Calculated properties

According to RPBE//r²SCAN+rVV10, the reaction H* + H* → H2(g) (recombinative desorption) at neighbouring atoms of two dimers in one row (Ge-H and Sn-H) on clean Ge(001)-(2×1) apart from the reaction site (surface supercell of 2.56 nm²) (remark: not checked against measurements) has a reaction energy (to the separated products) of 0.14 eV, a reaction energy (to the adsorbed products, before desorption) of 0.24 eV and a desorption energy of the gaseous product of -0.10 eV. According to r²SCAN on r²SCAN+rVV10 geometries, the reaction Si-N + H2 → Si-H + H-N of one molecule with one Si-N bond in amorphous SiBCN with 8% H (modelled as Si28B24N54C8H10) (at one 1.97 Å bond picked for a low transition state, with the attacked Si bonded to 4 N, and the leaving N to 1 B and 3 Si at angles of 82°, 106° and 126° to the bond) (remark: the same calculation in r2SCAN+rVV10 missed its lab check on reaction energies; the glass is a bond-switching model; this glass's gap and easiest reactions may be those of defects) has a reaction energy (from the free gas and the empty glass, negative if favourable) of 0.02 eV. According to r²SCAN+rVV10//rev-vdW-DF2, cyclo[CH(CH₂CH₃)CH₂CH₂CH₂CH₂CH₂]* → cyclo[C(CH₂CH₃)CH₂CH₂CH₂CH₂CH₂]* + H* on Mo(110) (remark: not checked against measurements) has a reaction energy (each species adsorbed separately) of -0.19 eV. According to RPBE//rev-vdW-DF2, the elementary step CH₃CHCH₂* → CH₃CHCH* + H* at the Al/Co-terminated (110) surface of CoAl (remark: not checked against measurements) has a reaction energy (each species adsorbed separately) of -0.21 eV. At the optB88-vdW//rev-vdW-DF2 level, the dissociation of Rh(cyclo[CCHCHCHCH])(COD)* into Rh(COD)* and cyclo[CCHCHCHCH]* on the Rh(211) surface (cod: 1,5-cyclooctadiene) (remark: this method puts whole depositions too far uphill) shows a reaction energy (each species adsorbed separately) of -0.37 eV. At the ωB97M-V//r²SCAN+rVV10 level, the etch step (*Si)SiH(OH)2 → *SiH + Si(OH)2(g) (Si(OH)2 leaving) on H-terminated Si(111) with one H per top-layer Si atom (cell area 1.15 nm²) (remark: r2SCAN+rVV10 missed its lab check on desorption) shows a reaction energy (to the separated products) of 1.50 eV and a desorption energy of the gaseous product of 0.21 eV. According to r²SCAN+rVV10//rev-vdW-DF2, NHN* → NH* + N* on W(110) (remark: not checked against measurements) has a reaction energy (each species adsorbed separately) of -2.51 eV. According to RPBE//r²SCAN+rVV10, the reaction NH2* → NH* + H* (decomposition of an adsorbed fragment; the group's H moves to a surface Si atom that is two bonds from its site) at two neighbouring top atoms (Si-NH2 and bare Si) on otherwise H-covered 4H-SiC(0001) (0.98 nm² cell) (remark: not checked against measurements) has a reaction energy of 1.06 eV.